We ran HISS on Mo2IrCo (space group P4/mmm) and found that its computed band gap is 0.00 eV.
When the (100) surface of TaGeSb (space group P4/nmm) (11.1 Å film) is calculated with hybrid DFT (HSE06), the computed band gap is 0.00 eV.